[HSE] ordered Pt3Si0.5Ge0.5 [I-42m]: enthalpy of mixing ΔH_mix from the I4/mcm end members Pt3Ge and Pt3Si = 2.011 meV/atom